Calculated properties

[DFT (r2SCAN)] LaAuGe₂ (Cmcm): ρ = 8.96 g/cm^3
[DFT (r2SCAN)] InRh₃O₆ (Cmmm): ρ = 7.65 g/cm^3